Calculated properties

Bi2CSbSc5 (P4/mmm, tetragonal) was studied in r2SCAN meta-GGA, where its real part of the relative permittivity at 633 nm equals 7.4 and its imaginary part of the relative permittivity at 633 nm equals 13.

In8Sn3 (C2/m, monoclinic) was studied in r2SCAN meta-GGA, where its real part of the relative permittivity at 633 nm equals -38 and its imaginary part of the relative permittivity at 633 nm equals 24.

LiPd (P-6m2) was studied in r2SCAN meta-GGA, where its real part of the relative permittivity at 633 nm equals -4.0 and its imaginary part of the relative permittivity at 633 nm equals 7.1.

Cu3PdPt (C2/m, monoclinic) was studied in r2SCAN meta-GGA, where its real part of the relative permittivity at 633 nm equals -11 and its imaginary part of the relative permittivity at 633 nm equals 19.

HfPt2Au (Pmmn) was studied in r2SCAN meta-GGA, where its real part of the relative permittivity at 633 nm equals 6.1 and its imaginary part of the relative permittivity at 633 nm equals 21.

FeNi2 (Cmcm, orthorhombic) was studied in r2SCAN meta-GGA, where its real part of the relative permittivity at 633 nm equals -4.0 and its imaginary part of the relative permittivity at 633 nm equals 30.

Within r2SCAN meta-GGA, B2Ir7Sc3 (Cmmm, orthorhombic) is found to have a real part of the relative permittivity at 633 nm of 8.7 and an imaginary part of the relative permittivity at 633 nm of 22.

Within r2SCAN meta-GGA, Ag2Ga2Mg (C2/m, monoclinic) is found to have a real part of the relative permittivity at 633 nm of -19 and an imaginary part of the relative permittivity at 633 nm of 21.

Ge2IrPdSr (I-4m2, tetragonal) was studied in r2SCAN meta-GGA, where its real part of the relative permittivity at 633 nm equals -3.0 and its imaginary part of the relative permittivity at 633 nm equals 13.

In4GaBi2 (Cmmm) was studied in r2SCAN+rVV10, where its real part of the relative permittivity at 633 nm equals -25 and its imaginary part of the relative permittivity at 633 nm equals 21.

Bi2Cu2O4ScSe2 (I4/mmm, tetragonal) was studied in r2SCAN+rVV10, where its real part of the relative permittivity at 633 nm equals 6.4 and its imaginary part of the relative permittivity at 633 nm equals 1.5.

Within r2SCAN meta-GGA, ordered ZnGa1.75Al0.25 (P-3m1, trigonal) is found to have a real part of the relative permittivity at 633 nm of -28 and an imaginary part of the relative permittivity at 633 nm of 32.